First-principles data

[LDA] polar orthorhombic ZrO2 (space group 29) with cation-site Sc at 12.5% and compensating O vacancies on 3.12% of the O sublattice, stress-free, one Zr28Sc4O62 SQS, monodomain, 1 = long axis, 3 = polarization direction with fluorite as the nonpolar reference (remark: not checked against measurements; the polar phase is strongly distorted; functionals disagree widely): piezoelectric constant e33 = 0.48 C/m²
[LAK on r2SCAN geometries] amorphous 5:1:3 indium-gallium-zinc oxide, In atom (bonded to 6 O at 2.07 to 2.32 Å), quenched, defect-free, sample ID 1 (remark: such values missed their lab check, which had only other elements; a learned potential made the glass; the sign means little, as η is near 1): quadrupole coupling C_Q of ¹¹⁵In = -220 MHz
[PBEsol ΔSCF on r2SCAN+rVV10 geometries] amorphous Si3N4 with 4.3 NH2 and 4.3 NH per nm², surface N atom (bonded to N and 2 Si; 3.0 Å below the adsorbate-free surface's top heavy atom) beside reacted F2 (split into 2 × F (on Si)), coverage 0.86 per nm² (remark: its lab check passed, but had no case like this; one small patch, and a learned potential made the glass; the surface is metastable, as it has a lower form; other products may be lower): core-level N 1s binding energy (from the vacuum level of the adsorbate-free surface, calibrated to one measured line) = 402.11 eV, core-level N 1s binding-energy shift (relative to the substrate's own line) = 0.94 eV
[r2SCAN+rVV10] pristine Pd(111), Si atom (in C3H9Si; bonded to 3 C, and to Pd of the surface) of the adsorbed product of the step SiMe3(NMe2) → SiMe3* + NMe2*, surface coverage 0.95 nm⁻² (remark: the product may have lower forms): bond length Si-C = 1.88 Å, bond length Si-Pd (to the surface) = 2.30 Å, height above the adsorbate-free surface's top heavy atom = 2.4 Å
[LAK + Landauer transport] interstitial O at the asymmetric 40.5° grain boundary (5 -14 3)/(-5 -13 6) (Σ23) in bcc Mo, site ranked 8 of 86 from the most stable by a learned potential, 0.66 solute atoms per nm² (remark: the same calculation in r2SCAN missed its lab check on pure metals' clean boundaries): specific resistance added to the clean boundary's = 0.1 fΩ m², specific resistance = 1.07 fΩ m², mean electron reflection probability (incident from the (5 -14 3) grain) = 56.1 %, mean electron reflection probability (incident from the (-5 -13 6) grain) = 55.4 %, Landauer conductance per area = 0.5187 ×10¹⁵ S/m²
[r2SCAN+rVV10 on r2SCAN geometries] Cu_i in amorphous MgAl2O4, q = 0, cell-to-cell mean (remark: not checked against measurements; a learned potential made the glass; charge or spin leaves the guest in some cells): barrier to migrate 10 Å from its lowest site = 1.87 eV
[HSE06 on r2SCAN+rVV10 geometries] (31-40) 180° domain wall in wurtzite BeO, IDB* inversion domain boundary, kinks every 3½ unit cells, wall step by motion of these kinks, biaxial strain of +2% normal to the c axis (remark: not checked against measurements): wall energy = 209 mJ/m², barrier for the whole wall to move one step = 128.7 mJ/m²
[HSE06] cubic diamond (C), NV center, charge state -2, total spin 1/2, point group approx. Cs: net spin on all the C atoms = 0.99 electrons, net spin on all the N atoms = 0.01 electrons
[r2SCAN on HSE06 geometries] InGaZnO4 (indium gallium zinc oxide) (P2/m, monoclinic), aluminum replacing gallium neighboring the oxygen self-interstitial, Ga and Zn ordered in rows, charge +1, spin 1/2, about Cs symmetry, nucleus: Ga with 5 O at 1.89 to 2.06 Å, 4.28 Å from the atom with the most spin: quadrupole coupling eQVzz/h of ⁶⁹Ga = 14.0 MHz, net spin on the atom (in its Voronoi cell) = 0.000 electrons
[PBE0-D3(BJ)//ωB97X-D3(BJ)] gas-phase dissociative ionization e⁻ + NHiPr → (CH3)2CNH⁺ + H + 2 e⁻, parent molecule: isopropylaminyl radical (remark: not checked against measurements): thermochemical threshold energy at 0 K = 9.92 eV
[r2SCAN+rVV10 + harmonic transition-state theory on rescaled r2SCAN geometries and vibrations] NiAl intermetallic (Pm-3m, cubic), hydrogen diffusing interstitially, excl. tunneling effects (remark: not checked against measurements): log10 of the diffusivity in m²/s (100 °C) = -14.0, log10 of the diffusivity in m²/s (400 °C) = -10.5, log10 of the diffusivity in m²/s (800 °C) = -8.9, activation energy of diffusion (Arrhenius slope at 400 °C) = 0.57 eV, log10 of the diffusion prefactor D0 in m²/s (400 °C) = -6.2
[harmonic transition-state theory on optB88-vdW//rev-vdW-DF2] the reaction HfNCl2* → HfNCl* + Cl* on Hf/N-terminated HfN(100) (remark: the same calculation in rev-vdW-DF2 missed its lab check on barriers; the program warned about an electronic state): log10 of the forward rate constant in s⁻¹ (200 °C) = 3.0, log10 of the forward rate constant in s⁻¹ (300 °C) = 4.8, log10 of the forward rate constant in s⁻¹ (400 °C) = 6.0, log10 of the backward rate constant in s⁻¹ (300 °C, per site at unit coverages) = 7.3
[r2SCAN+rVV10] bare Co(0001) surface, reaction [C6H5N]H* + Ru(EtCp)2 → [C6H5N]Ru(EtCp)* + EtCpH (Ru(EtCp)2 = bis(ethylcyclopentadienyl)ruthenium) at a full inhibitor layer of aniline (bound by aniline → C6H6N* + ½ H2; 2.0 per nm²), 1.47 nm² supercell: Bader charge of the reacting N atom at the transition state = -1.24 e, Bader charge of the reacting H atom at the transition state = 0.24 e, Bader charge of the reacting Ru atom at the transition state = 0.82 e, Bader charge of the reacting C atom at the transition state = -0.13 e
[rev-vdW-DF2] SiH2F2 adsorbed on the Si-terminated NbSi2(10-12) surface (remark: some starts fell apart, so it may be short-lived): zero-point energy change on adsorption = -0.02 eV, net Bader charge on the adsorbate = -0.63 e, work function change on adsorption (one adsorbate per 1.53 nm²) = 0.23 eV, highest harmonic wavenumber of the adsorbate = 1478 cm-1
[r2SCAN molecular dynamics] SiO2, recoiling O atom, α-quartz structure, bonded to 2 Si, 180-atom cell at 0 K, kicked along [-0.78 1 -0.22 -0.16], 89° from pointing at a bonded neighbour, on a line that passes 0.8 Å from the O atom 3.5 Å ahead, one trajectory after a recoil of 13.1 eV: kinetic energy of the struck atom (at 28.66 fs) = 0.49 eV, kinetic energy of the struck atom (at 42.33 fs) = 0.45 eV, kinetic energy of the struck atom (at 64.83 fs) = 0.20 eV, kinetic energy of the struck atom (at 94.82 fs) = 0.30 eV, kinetic energy of the struck atom (at 139.79 fs) = 0.14 eV, kinetic energy of the struck atom (at 211.04 fs) = 0.04 eV
[r2SCAN] Lu-doped tetragonal (P42/nmc) Hf0.5Zr0.5O2 with Lu on 6.25% of cation sites and compensating vacancies on 1.56% of O sites, epitaxially strained to the (001) plane of the polar phase at -2% biaxial strain, in its own lowest-energy orientation, single Hf15Zr15Lu2O63 SQS (remark: the same calculation in r2SCAN+rVV10 missed its lab check): mean static permittivity (at fixed strain) = 40.2, static permittivity normal to the film (at fixed strain, with its fourfold axis in the film's plane) = 53.1, lowest principal static permittivity (at fixed strain) = 19.9, middle principal static permittivity (at fixed strain) = 46.6, highest principal static permittivity (at fixed strain) = 54.1